DFT-r2SCAN predicts that the (023) Sc4SbS2 surface (Cmcm, no. 63) has an electron work function of 3.15 eV.